Calculated properties

* monoclinic CaSn3S4 in Pm, #6: r2SCAN+rVV10 K_0 44 GPa
* trigonal Ag7Au3Zn in P3m1, #156: r2SCAN bare conduction-electron plasma energy E_p 5.62 eV, −ε_1/ε_2 at 633 nm 3.1, solar absorptance α_s (opaque) 17 %, T_lum (film thickness 10 nm) 46 %, hyperbolic window width 0.00 eV, average imaginary part of the interband relative permittivity (800–2500 nm) 43
* Rb2Sr(CO3)2 in R-3m: r2SCAN shifted to the HSE06 gap photon energy hν at the 1 per micron onset of direct absorption 7.47 eV, calculated absorption onset energy minus bandgap 1.52 eV, photon energy hν at the 10 per micron onset of direct absorption 7.80 eV, direct optical absorption coefficient α at λ = 589 nm 0.00 per μm, photovoltaic efficiency limit of a 0.5 μm film from direct optical transitions 0.0 %
* orthorhombic Rb5CmO4 in Pmmn, #59: r2SCAN+rVV10 net magnetic moment 0.00 μB per formula unit
* monoclinic AuIn8Bi2 in C2/m, #12: r2SCAN absorptive part of the interband relative permittivity at 0.5 eV 116, absorptive part of the interband relative permittivity at 0.75 eV 85, absorptive part of the interband relative permittivity at 1 eV 72, absorptive part of the interband relative permittivity at 1.25 eV 55, absorptive part of the interband relative permittivity at 1.5 eV 40, absorptive part of the interband relative permittivity at 2 eV 24
* Li2YbTa2O7 in I4/mmm: r2SCAN volume per atom 11.7 Å³/atom
* orthorhombic Mg6Au5Sn in Immm, #71: r2SCAN shear modulus μ 28.0 GPa, elastic modulus (E) 75.5 GPa, Poisson's ratio 0.35, mass density 9.44 g/cc, bulk modulus 82.8 GPa, universal anisotropy index A^U 2.9
* tetragonal HfVRh6 in P4/mmm, #123: r2SCAN absorption cross section per unit volume of a small sphere in water from 400 to 700 nm 9.3 μm²/μm³, absorption cross section per unit volume of a small sphere in water from 700 to 1350 nm 2.2 μm²/μm³
* monoclinic CuTaO3 in C2/m, #12: r2SCAN average QTAIM atomic volume of Cu 16.1 Å³, average QTAIM atomic volume of Ta 9.4 Å³, average QTAIM atomic volume of O 14.4 Å³
* monoclinic C3H4N4O2 in P2_1/c, #14: r2SCAN r2SCAN gap without SOC 4.88 eV
* tetragonal Hf4RhIn in P4/mmm, #123: r2SCAN hafnium 5d occupation number per atom 3.0, occupied Hf 5d band centre relative to E_F -1.96 eV, rhodium 4d occupation number per atom 8.3, occupied Rh 4d band centre relative to E_F -3.18 eV, indium 5s occupation number per atom 1.1, occupied In 5s band centre relative to E_F -6.34 eV
* Ba4SrAl6 in P-6m2: r2SCAN reflection dip wavelength λ_dip 460 nm, R at the reflectance dip 46 %